Computed values

H loss from Si3H8* to give SiH3SiHSiH3* and H* on the Si-terminated (110) facet of Mo3Si already carrying 14.8 F adatoms per nm², supercell area of 1.35 nm² | harmonic transition-state theory on rev-vdW-DF2 (remark: this method missed its lab check on clean surfaces' barriers; the surface itself rearranges; counts from the reactant's rearranged layer; may include a further rebuilding of the surface) | log10 of the probability of reaction per impinging gas molecule at 300 °C, provided the layer does not block it -11.9
copper substituted for aluminum at the coincidence-site-lattice (CSL) interface of RuAl(110) and Ti(0001), one solute atom per 1.26 nm², with Ti strained -2.2% and -4.2% to fit a 10:18 surface-cell match at 5.3° rotation | r2SCAN (remark: not checked against measurements; an idealized interface, with no sites tried inside the Ti; a lower structure may exist; a lower, rearranged form isn't counted; the conductor would break within itself first) | bulk-to-free-surface segregation energy of a substitutional solute, bulk RuAl to RuAl fracture surface (negative ⇒ segregation favoured) -0.30 eV
m-zirconium dioxide, (Ge_Zr–Ga_Zr) defect complex, charge 0, spin 1/2, about C1 symmetry, nucleus: Zr with 7 O at 2.04 to 2.37 Å, 4.83 Å from the atom with the most spin | DD-PBE0 on HSE06 geometries (remark: a lower, rearranged state exists; the isotropic part is numerically unsure by about 3 MHz; the isotropic part lacks core polarization) | isotropic hyperfine parameter a for zirconium-91 -1.22 MHz
initially clean W(110) after adsorption of 10.6 I atoms per nm², reaction I(g) → I(surface), 0.85 nm² supercell | r2SCAN+rVV10 (remark: this method missed its lab check; a rebuilt layer, which a real surface needn't reach) | average reaction energy from zero to this coverage -2.50 eV
amorphous-phase GeSe, reaction Ge-Ge + H2O → Ge-OH + H-Ge of one molecule with one Ge-Ge bond, for one 2.59 Å Ge–Ge bond giving a low transition state and a low product, where the attacked Ge has 2 Se and 1 Ge nearest neighbours and the leaving Ge has 3 Se and 1 Ge at 107°, 116° and 122° to the bond | transition-state theory on r2SCAN+rVV10 (remark: not checked against measurements; a learned potential made the glass; the highest of 2 saddles; no tunnelling or back reaction) | log10 of the pre-exponential factor in s⁻¹ at 25 °C, including the zero-point contribution 12.2 | log10(k/s⁻¹) at 400 °C, with the molecule already next to the bond 8.3 | log10 per-bond rate (s⁻¹, equilibrated with 1 bar of gas, 400 °C) 2.1 | log10 of the pre-exponential factor in s⁻¹ at 400 °C, including the zero-point contribution 11.9 | log10(k/s⁻¹) at 900 °C, with the molecule already next to the bond 9.8 | log10 per-bond rate (s⁻¹, equilibrated with 1 bar of gas, 900 °C) 3.7
monoclinic hafnia, (Ti_Hf–S_O) defect complex, charge -2, spin 1, on the O site with 3 Hf at a mean 2.08 Å, about C1 symmetry, nucleus: O with 3 Hf at 2.09 to 2.21 Å and 1 Ti at 2.16 Å, 2.16 Å from the atom with the most spin | DD-PBE0 on HSE06 geometries | ¹⁷O Fermi contact term 1.13 MHz | electron–nuclear dipolar coupling constant T for ¹⁷O (A∥ = A_iso + 2T) -1.47 MHz | ¹⁷O quadrupole coupling constant 0.30 MHz | atomic spin population (Voronoi partitioning) 0.049 electrons
ScF3(100) surface at a six-coordinate site, reaction Sc* + 3 F* + CO(g) → Sc vacancy + ScF3(CO)(g) at a top Sc atom (originally bonded to 6 F), 1.62 nm² supercell | rev-vdW-DF2//r2SCAN+rVV10 (remark: not checked against measurements; includes a rearrangement of the surface; the vacancy's form may be peculiar to r2SCAN+rVV10) | net reaction energy per atom removed 3.76 eV
In-Ga-Zn oxide (amorphous, 5:1:3 metal atomic ratio), O atom (bonded to 2 In and 2 Zn at 1.91 to 2.23 Å) (the lower in coupling of 2 such), no defects, quench #5 | LAK on r2SCAN geometries (remark: such values missed their lab check; a learned potential made the glass) | C_Q(¹⁷O) -1.11 MHz
amorphous In-Ga-Zn oxide (In:Ga:Zn = 2:1:2), Zn atom (neighbours O at 1.95, 2.04, 2.08, 2.15 and 2.32 Å; nearest metal In at 3.05 Å), defect-free, quenched sample 7 | r2SCAN (remark: not checked against measurements; a learned potential made the glass) | Zn 1s binding energy shift in the initial-state approximation, relative to the Zn mean in the pristine film -0.08 eV
In-Ga-Zn oxide (amorphous, 1:3:2 metal atomic ratio), Zn atom (bonded to 4 O at 1.93 to 2.15 Å), no defects, quench #6 | r2SCAN with semicore states (remark: such values missed their lab check; a learned potential made the glass) | ⁶⁷Zn C_Q -28.5 MHz
Pd at the coincidence interface of Ru(0001) with Ti-terminated TiN(111), one solute atom per 1.01 nm², matched at 16:13 surface cells, rotated by 13.9°, TiN strained by 0.3% and 0.3% | RPBE (remark: the same calculation in r2SCAN missed its lab check; an idealized interface, with no sites tried inside the TiN; the conductor would break within itself first) | free-surface minus interface segregation energy per solute atom (Rice-Wang, negative = embrittling), with the solute on the TiN fracture surface -0.92 eV
4H-silicon carbide, (N_C–Mg_Si) defect complex, 4H polytype, charge 0, spin 1/2, on the hexagonal site of C and the quasi-cubic site of Si, about C1 symmetry, nucleus: C with 4 Si at 1.88 to 1.90 Å, 2.88 Å from the atom with the most spin, the lower in isotropic coupling's size of 2 such | HSE06 | ¹³C hyperfine A-tensor eigenvalue closest to zero 6.01 MHz | middle principal component of the carbon-13 HFC tensor (ordered by magnitude) 6.18 MHz | largest-magnitude principal value of the ¹³C hyperfine tensor 25.9 MHz | core-polarization correction to the ¹³C Fermi-contact hyperfine coupling -7.13 MHz